First-principles data

rev-vdW-DF2 predicts that the reaction Mo(EtCp)2* + H* → Mo(EtCp)* + EtCpH* on Mo(110) (EtCpH: 1-ethylcyclopentadiene) (remark: the saddle is only one stage's, and another may be higher; DFT didn't follow the whole path) has a dTS(Mo-C), breaking bond of 2.87 Å, a C–H distance in the transition state, forming bond of 1.15 Å, a ν‡ (magnitude of the imaginary frequency, fixed slab) of 75 cm^-1, a net Bader charge of the adsorbate at the transition state of -1.05 e and a change in forward activation energy on including zero-point energy of 0.16 eV.